Crystal & Symmetry & System & Theory & Remark & Result & observed \\
\hline
HgZn7Se8 & Pm & Sb substituting for Se (site 3 of 8), 1 in 16 & r2SCAN+D3(BJ) & doubtful & net spin moment of the cell 0.334 μB; largest spin moment on one atom 0.077 μB & - \\
triclinic V$_{8}$GaC$_{4}$ & P$\bar{1}$ & - & DFT (LDA) & - & density of states within about 0.4 eV of the Fermi level 0.706 states/eV per atom & - \\
BaSr2Zn & - & (110) film, about 8 Å thick (on the ordered crystal's own axes) & HSE12s+SOC & - & calculated band gap 0.00 eV & - \\
MnB2 & P6/mmm & - & DFT-r2SCAN & - & density of states within about 0.4 eV of the Fermi level 0.145 states/eV per atom; largest spin moment on one atom 3.055 μB & ordered moment = 2.6 μB (for Mn, 77 K) \\
Cd3ZnSSe3 & Pm & Au substituting for Cd (site 1 of 3), 1 in 12 & MACE-MPA-0+D3(BJ) (machine-learned potential) & - & substitution energy 1.59 eV & - \\
Cs3IrF6 & C2/m & (010) surface, 9.6 Å film & DFT-PBEsol & - & electron affinity 1.70 eV & - \\
NiZnAs & F-43m & Ag substituting for Ni, 1 in 8 & DFT-r2SCAN & - & lattice constant a 5.683 Å; mean distance from the doped site to its 8 nearest neighbours 2.619 Å; change in volume per atom 3.800 % & - \\
TiRhAs & P-62m & - & r2SCAN+SOC & doubtful: it includes the strain energy of another functional's geometry & formation energy -0.92 eV/atom & - \\
monoclinic PtNiZn$_{3}$ (001) surface & C2/c & 8.6 Å film & DFT-PBEsol & - & density of states within about 0.2 eV of the Fermi level 0.401 states/eV per atom & - \\
monoclinic NiTa$_{2}$S$_{6}$ & C2/m & freestanding sheet, 1 layer & BEEF-vdW & - & work function 5.85 eV & - \\
stannite Cu$_{2}$HgSnSe$_{4}$ & I$\bar{4}$2m & point defect $\mathrm{Mn_{Cu}}$, 1 in 8 & optPBE-vdW & doubtful: it includes the strain energy of another functional's geometry & substitution energy -0.07 eV & - \\
trigonal Y$_{3}$Sb$_{2}$Se (11$\bar{2}$0) surface & P$\bar{3}$m1 & 6.4 Å film & DFT-r2SCAN & - & mean distance to the nearest neighbour 2.936 Å; distance between the film's outermost nuclei 4.734 Å; shortest distance between two atoms 2.786 Å & - \\
cubic V$_{4}$GaS$_{8}$ (001) surface & - & 4.8 Å film & DFT-PBEsol & - & surface energy 0.44 J/m2 & - \\
tetragonal HfZr$_{4}$Zn (110) surface & P4/mmm & 8.9 Å film & DFT-r2SCAN & - & mean distance to the nearest neighbour 2.942 Å; distance between the film's outermost nuclei 7.035 Å; shortest distance between two atoms 2.846 Å & - \\
TiCoSi & P-62m & - & DFT-r2SCAN & - & density of states within about 0.4 eV of the Fermi level 0.626 states/eV per atom & - \\
tetragonal WMo$_{9}$ & P4/mmm & - & r2SCAN+SOC & doubtful & density of states within about 0.2 eV of the Fermi level 0.576 states/eV per atom & - \\